Calculated properties

Formula & Functional & Remark & Thermochemical threshold at 0 K [eV] \\
\hline
H⁻ + ZrF$_{3}$⁺ ion-pair channel of gas-phase ZrHF$_{3}$ under electron impact & CCSD(T)//ωB97X-D3(BJ) & not checked against measurements & 10.36 \\
the gas-phase dissociative ionization e⁻ + MoOBr3 → MoBr3 + O⁺ + 2 e⁻ & CCSD(T)//ωB97X-D3(BJ) & not checked against measurements; some of this molecule's thresholds have a large triples correction & 19.71 \\
gas-phase electron-impact dissociative ionization GeOBr$_{2}$ + e⁻ → GeOBr⁺ (rearranged) + Br + 2e⁻ & PBE0-D3(BJ)//ωB97X-D3(BJ) & not checked against measurements & 11.66 \\
the gas-phase ion-pair formation e⁻ + Ge(OMe)4 → Ge(OMe)3⁻ + OCH3⁺ (rearranged) + e⁻ & PBE0-D3(BJ)//ωB97X-D3(BJ) & not checked against measurements & 8.54 \\
F⁻ + InI$_{2}$⁺ ion-pair channel of gas-phase InFI$_{2}$ under electron impact & r²SCAN-D4//ωB97X-D3(BJ) & not checked against measurements & 8.60 \\
the gas-phase dissociative ionization e⁻ + ZnHCl → ZnCl + H⁺ + 2 e⁻ & PBE0-D3(BJ)//ωB97X-D3(BJ) & not checked against measurements & 16.88 \\
electron-impact polar dissociation of Ga(NH$_{3}$) gas to Ga⁻ + NH$_{3}$⁺ & r²SCAN-D4//ωB97X-D3(BJ) & not checked against measurements; an atom's spin-orbit lowering may be too small & 9.94 \\
gas-phase dissociative electron attachment e⁻ + GeMeF → GeF + CH3⁻ & CCSD(T)//ωB97X-D3(BJ) & not checked against measurements & 2.73 \\